Simulation summary

compound  symmetry  system  functional  electronic density of states near the Fermi level (within about 0.4 eV) [states/eV per atom]
Ba$_{2}$O$_{5}$Ti$_{2}$  #123  neutral Ti interstitial (Ti$_{i}$), 36-site supercell  r2SCAN  0.386